- IrOF₄ (I4/m): r²SCAN+D4 net magnetic moment 0.00 μB/atom
- Ta₂ReB₂ (P4/mbm): r2SCAN net magnetic moment 0.00 μB/atom
- TlS (I4/mcm): PBE net magnetic moment 0.00 μB/atom
- Cu₇Sb (I4/mmm): r2SCAN net magnetic moment 0.00 μB/atom
- bixbyite Ga₂O₃: r2SCAN net magnetic moment 0.00 μB/atom
- InAlF₄ (P4/mmm): r²SCAN+rVV10 net magnetic moment 0.00 μB/atom
- TiGe₂O₆ (P4₂/mnm): r2SCAN net magnetic moment 0.00 μB/atom
- BaP₄S (P2₁/m): r2SCAN net magnetic moment 0.00 μB/atom